At the PBE level, ZrNiGe2 (Pmn21, no. 31) shows an a of 3.944 Å, a unit-cell edge length b of 6.080 Å, a c-axis lattice parameter of 5.504 Å, a crystal density of 7.427 g/cm^3, an average nearest-neighbor distance of 2.505 Å and a closest atom–atom distance of 2.430 Å.

At the MACE-MPA-0 (machine-learned potential) level, a Si-for-Ga substitution (SiGa) in Ga2AlAs3 (Imm2, no. 44) (1 in 10) shows a substitutional energy of 0.78 eV.

According to PBEsol, tetragonal AISe (110) (6.6 Å film) has a CBM depth below vacuum of 4.13 eV.

According to PET-OMat-S (machine-learned potential), NiPtAs4 (P21/c, no. 14) has a polycrystalline shear wave velocity of 2.634 km s⁻¹ and a ΘD (elastic) of 337.6 K.

At the PBEsol level, a Zn-for-Ga substitution (ZnGa) (next to 4 S) in AgGaSeS (P-4, no. 81) (1 in 8) shows an a of 5.769 Å, a c-axis lattice parameter of 10.81 Å, a mean distance between the dopant and its 4 nearest neighbours of 2.316 Å and a volume change per atom of -0.205 %.

At the LAK level, Al2GeSiO7 (Cm) shows a computed band gap Eg of 4.70 eV.

At the PBEsol level, neutral Al on the Cu site (AlCu) (4-fold site) in Cu3In2AlO6 (C2/m, no. 12) (36-atom cell) shows a mean outward NN displacement Δr around the defect of -0.018 Å and a greatest distance moved by any host atom of 0.098 Å.

At the r2SCAN level, Hf3CN2 (100) (C2/m, no. 12) (14.6 Å film) shows a N(E) within ~0.2 eV of EF of 0.351 states/eV per atom.

At the PBE+D3(BJ) level, a Sb-for-S substitution (SbS) (site 1 of 3) in WMoS3Te (P-6m2, no. 187) (1 in 18) shows an a of 3.236 Å, a c-axis lattice parameter of 25.16 Å, a mean distance between the dopant and its 3 nearest neighbours of 2.729 Å and a volume change per atom of 0.884 %.

According to PBE, P substituting for O (next to 5 Ca and 1 Cd) in Ca3CdO4 (Cmmm) (1 in 16) has a total spin moment ms of the cell of 1 Bohr magnetons and a largest single-site spin moment (m_max) of 0.731 Bohr magnetons.

According to r2SCAN, AgHF2 (silver hydrogen difluoride) (R-3m, no. 166) has a computed band gap Eg of 1.90 eV.

According to r2SCAN, a neutral Al-on-Zn antisite in ZnAl2O4 spinel (Fd-3m) (28-atom cell) has a mean outward NN displacement Δr around the defect of -0.132 Å and a greatest distance moved by any host atom of 0.137 Å.

According to LDA, ordered Sc0.5In0.5N (P3m1, no. 156) has a computed largest energy gap near the Fermi level of 1.474 eV and a computed ε(lowest unoccupied) − ε(highest occupied) of 1.474 eV.

At the SCAN level, a Re-for-Mo substitution (ReMo) in WMoS2Se2 (P3m1, no. 156) (1 in 4) (remark: doubtful: it includes the strain energy of another functional's geometry) shows a substitutional energy of 2.12 eV.

According to PBE+D3, RbTlO (100) (P4/nmm, no. 129) (12.7 Å film) (remark: doubtful: it includes the strain energy of another functional's geometry) has a specific surface energy of 0.28 J m⁻².

At the LDA level, an ultrathin sheet of Zn2PBr (R3m, no. 160) (1 layer) (remark: doubtful) shows a CBM depth below vacuum of 4.18 eV.

According to Buckingham (force field), a (010)-oriented surface of brookite (titanium(IV) oxide) (13.9 Å film) has a specific surface energy of 2.18 J m⁻². In the lab, TiO2 (brookite, Pbca) shows a mean surface energy of 1 J/m² (calorimetry).

At the LDA level, PdNiGeSi (010) (Pmc21, no. 26) (11.8 Å film) shows a WF of 4.63 eV.

At the rev-vdW-DF2 level, the (110) surface of LiPdGa2 (Fm-3m) (8.8 Å film) shows a N(E) within ~0.2 eV of EF of 0.358 states/eV per atom.

According to LDA, a neutral missing Al atom (VAl) in Hf2AuAl3 (R-3m, no. 166) (24-atom cell) has a mean outward NN displacement Δr around the defect of -0.112 Å and a greatest distance moved by any host atom of 0.140 Å.

According to MACE-MPA-0 (machine-learned potential), Sn2Si6C7Ge (P3m1, no. 156) has a C44 of 70.46 GPa, a Voigt-Reuss-Hill Poisson ratio ν_VRH of 0.269 and an empirically estimated Vickers hardness of 12.28 GPa.

At the r2SCAN level, a neutral N interstitial in willemite-II Si3N4 (I-43d) (56-atom cell) shows a total spin moment ms of the cell of 1 Bohr magnetons and a largest single-site spin moment (m_max) of 0.250 Bohr magnetons.

At the r2SCAN level, a neutral H interstitial defect (H_i) in orthorhombic perovskite potassium metaniobate (30-atom cell, from the pure elements) (remark: doubtful) shows a formation energy E_f of 0.69 eV.

At the PBEsol level, Mo6AlPt (Pm-3, no. 200) shows a polycrystalline P-wave velocity of 6.328 km s⁻¹, a polycrystalline shear wave velocity of 3.430 km s⁻¹ and a ΘD (elastic) of 461.0 K.